Calculated properties

| Compound | Symmetry | System | Theory | Remark | Result | experiment |
|---|---|---|---|---|---|---|
| La4O9Sr3 | R3 | - | GGA-PBEsol | - | one-third of the trace of the high-frequency dielectric tensor 4.141; long-wavelength index of refraction (isotropic average) 2.035; Δn (ne − no) -0.012 | - |
| ST12 Si | - | - | AM05 | doubtful | one-third of the trace of the high-frequency dielectric tensor 23.59; long-wavelength index of refraction (isotropic average) 4.857 | Si (Fd-3m): electronic permittivity 12.1, refractive index 3.5 (at 1300 nm) |
| InSc2Al2N5 | Imm2 | - | GGA-PBEsol | - | one-third of the trace of the high-frequency dielectric tensor 6.175; long-wavelength index of refraction (isotropic average) 2.485 | - |
| C8Ca3Mg | Immm | - | GGA-PBEsol | - | one-third of the trace of the high-frequency dielectric tensor 3.928; long-wavelength index of refraction (isotropic average) 1.982 | - |
| Pb4CdTe5 | R-3m | - | GGA-PBEsol | doubtful | one-third of the trace of the high-frequency dielectric tensor 28.81; average lattice thermal conductivity at 300 K 1.163 W/(m·K); lattice thermal conductivity perpendicular to the c axis at 300 K 1.106 W/(m·K); κL,c(300 K) 1.278 W/(m·K); mean κ_lat of the monoisotopic crystal at T = 300 K 1.165 W/(m·K); long-wavelength index of refraction (isotropic average) 5.367 | - |
| Cs3RbAu2P2 | Pm | - | GGA-PBEsol | doubtful | one-third of the trace of the high-frequency dielectric tensor 7.378; long-wavelength index of refraction (isotropic average) 2.716 | - |
| F6K2Sn | P-31m | - | AM05 | - | one-third of the trace of the high-frequency dielectric tensor 1.935; long-wavelength index of refraction (isotropic average) 1.391; Δn (ne − no) -0.005 | - |
| K2CaSn2S4 | C2/m | +1.2% biaxial strain in the (100) plane | GGA-PBEsol | doubtful | one-third of the trace of the high-frequency dielectric tensor 5.777; long-wavelength index of refraction (isotropic average) 2.404 | - |
| Br5CaClLi2Mg | P1 | - | r²SCAN | - | one-third of the trace of the high-frequency dielectric tensor 3.120; long-wavelength index of refraction (isotropic average) 1.766 | - |
| β-AgAlO2 | - | - | GGA-PBEsol | doubtful | one-third of the trace of the high-frequency dielectric tensor 4.506; long-wavelength index of refraction (isotropic average) 2.123 | - |
| F2I2PdRb2 | Pmm2 | - | AM05 | doubtful | one-third of the trace of the high-frequency dielectric tensor 3.409; long-wavelength index of refraction (isotropic average) 1.846 | - |
| AsBaBiOSr3 | I4mm | - | GGA-PBEsol | doubtful | one-third of the trace of the high-frequency dielectric tensor 9.300; long-wavelength index of refraction (isotropic average) 3.050 | - |
| Bi2CsKO5 | P1 | - | GGA-PBEsol | - | one-third of the trace of the high-frequency dielectric tensor 4.597; long-wavelength index of refraction (isotropic average) 2.144 | - |
| LiNa3O4Sr2 | Cm | +2% (100) biaxial strain | r2SCAN+D3(BJ)-ATM | - | one-third of the trace of the high-frequency dielectric tensor 3.116; long-wavelength index of refraction (isotropic average) 1.765 | - |
| Cd3Te5Zn2 | R3m | - | GGA-PBEsol | doubtful | one-third of the trace of the high-frequency dielectric tensor 9.162; average lattice thermal conductivity at 300 K 4.034 W/(m·K); lattice thermal conductivity perpendicular to the c axis at 300 K 4.295 W/(m·K); κL,c(300 K) 3.512 W/(m·K); mean κ_lat of the monoisotopic crystal at T = 300 K 4.104 W/(m·K); long-wavelength index of refraction (isotropic average) 3.027 | - |
| Br3PbTl | R3c | - | r²SCAN | - | one-third of the trace of the high-frequency dielectric tensor 4.401; long-wavelength index of refraction (isotropic average) 2.098 | - |